a-InGaZnO4 cooled at a rate of 270 × 10¹² K/s, Zn atom (bonded to 5 O; to 4 O without the defect; 3.70 Å from the defect) at an O vacancy (charge +2; the missing O was bonded to 1 In and 2 Ga; nearest metals Ga at 1.6 Å, Ga at 2.1 Å, In at 2.3 Å, In at 3.3 Å and Zn at 3.6 Å) by LAK on r2SCAN geometries (remark: such values missed their lab check; a learned potential made the glass; includes a lasting rearrangement of the glass) → quadrupole coupling C_Q of ⁶⁷Zn 26.5 MHz